When the (101) face of thulium copper sulfide (TmCuS2) (Pnma, no. 62) is calculated with r2SCAN (remark: 4f levels left out), the ionization energy is 5.04 eV.
When the (110) surface of orthorhombic NaTaO3 (Pnma) is calculated with r2SCAN, the ionization energy is 5.40 eV.
We ran r2SCAN+rVV10 on the (110) face of Al2GeSe (I-42d, no. 122) and found that its ionization energy is 5.20 eV.
When the (100) surface of θ-Al2O3 (C2/m) is calculated with r2SCAN+rVV10, the ionization energy is 7.12 eV.
When the (001) face of cesium zinc bromide (Cs2ZnBr4) (Pnma, no. 62) is calculated with r2SCAN+rVV10, the ionization energy is 6.02 eV.
When the (011) face of KGd(CO3)F2 (Fddd, no. 70) is calculated with r2SCAN, the ionization energy is 5.46 eV.
We ran r2SCAN on the (0001) face of Bi6O8S (R-3, no. 148) and found that its ionization energy is 5.50 eV.
We ran r2SCAN on the (111) surface of Lu4Hf3O12 (P-1) and found that its ionization energy is 6.37 eV.
When the (10-11) surface of TiNb3O6 (R-3) is calculated with r2SCAN+rVV10, the ionization energy is 4.64 eV.
When the (110) face of zinc beryllium telluride (ZnBeTe2) (I-42d, no. 122) is calculated with r2SCAN, the ionization energy is 5.48 eV.
We ran r2SCAN on the (10-1) face of calcium palladium oxide (CaPdO2) (C2/m, no. 12) and found that its ionization energy is 4.81 eV.
When the (112) face of CuAu-ordered GaAlAs2 (P-4m2, no. 115) is calculated with r2SCAN, the ionization energy is 5.40 eV.
We ran r2SCAN on the (010) face of sodium erbium chloride (NaErCl4) (P2/c, no. 13) (remark: 4f levels left out) and found that its ionization energy is 7.79 eV.
As measured, CdS (phase not stated) has an ionisation energy of 7.26 eV (photothreshold). When the (11-20) face of cadmium sulfide (CdS) (P6_3mc, no. 186) is calculated with r2SCAN, the ionization energy is 6.24 eV.
We ran r2SCAN+rVV10 on the (100) face of bismuth scandium oxide (BiScO4) (I4_1md, no. 109) and found that its ionization energy is 7.44 eV.
When the (31-1) face of strontium magnesium tungsten oxide (Sr2MgWO6) (C2/m, no. 12) is calculated with r2SCAN, the ionization energy is 6.03 eV.
When the (010) face of wolframite-type MgMoO4 is calculated with r2SCAN+U, the ionization energy is 7.16 eV.
We ran r2SCAN on the (001) face of sodium gallium chloride (NaGaCl4) (P2_12_12_1, no. 19) and found that its ionization energy is 8.06 eV.
When the (0001) face of Sc18Mo2O30(SO6) (P-3, no. 147) is calculated with r2SCAN, the ionization energy is 6.82 eV.
When the (11-20) surface of CdGa4Sb4Se (R3m) is calculated with r2SCAN+rVV10, the ionization energy is 4.92 eV.
We ran r2SCAN on the (010) face of SrLaMnNbO6 (Pc, no. 7) and found that its ionization energy is 4.41 eV.
When the (110) surface of Ca2Co3O8 (C2/m) is calculated with r2SCAN, the ionization energy is 5.02 eV.
When the (010) face of BaBiO2Cl (Cmcm, no. 63) is calculated with r2SCAN+rVV10, the ionization energy is 6.02 eV.
We ran r2SCAN+U on the (101) face of gadolinium tungsten oxide (Gd2W2O9) (P2_1/c, no. 14) and found that its ionization energy is 7.57 eV.
We ran r2SCAN on the (100) face of Ba3SbN (Pnma, no. 62) and found that its ionization energy is 1.48 eV.
When the (001) surface of CrOF (Pmmn) is calculated with r2SCAN+U+rVV10, the ionization energy is 7.41 eV.
We ran r2SCAN on the (20-1) surface of Ga4ZrO8 (C2/m) and found that its ionization energy is 7.99 eV.
We ran r2SCAN+rVV10 on the (11-20) surface of MgCdSeS (P3m1) and found that its ionization energy is 6.12 eV.
When the (001) face of copper titanium sulfide (Cu4TiS4) (I-42m, no. 121) is calculated with r2SCAN, the ionization energy is 5.80 eV.
We ran r2SCAN on the (0001) surface of DySiO (R-3m) (remark: 4f levels left out) and found that its ionization energy is 3.21 eV.
When the (112) face of zirconium tin oxide (ZrSn4O10) (P-1, no. 2) is calculated with r2SCAN, the ionization energy is 7.71 eV.
We ran r2SCAN on the (10-10) surface of Ba3MgSi2O8 (P-3) and found that its ionization energy is 5.61 eV.